DFT results

crystal & space group & functional & remark & energy of formation [eV per atom] \\
\hline
TaSn4S5Se5 & Cm & SG4 & doubtful: it includes the strain energy of another functional's geometry & -0.47 \\
monoclinic RhSnTe & P2$_1$/c, monoclinic & DFT-r2SCAN & - & -0.53 \\
monoclinic ordered Hg$_{0.5}$Zn$_{0.5}$S$_{0.5}$Te$_{0.5}$ & P2, monoclinic & mBEEF & doubtful: it includes the strain energy of another functional's geometry & -0.25 \\
tetragonal Pt$_5$NiCu$_4$ & P4/mmm, tetragonal & DFT-PBEsol & - & -0.11 \\
trigonal MgAuP & P3m1, trigonal & vdW-DF3-opt1 & doubtful: it includes the strain energy of another functional's geometry & -0.37 \\
monoclinic Sc$_4$AsTeSe$_3$ & Cm, monoclinic & DFT-HSE06 & - & -1.66 \\
tetragonal MoRh$_4$Pt$_4$ & I4/mmm, tetragonal & r²SCAN+SOC & doubtful: it includes the strain energy of another functional's geometry & -0.19 \\
monoclinic Bi$_7$SbS$_{12}$ & Pm, monoclinic & rev-vdW-DF2 & - & -0.48 \\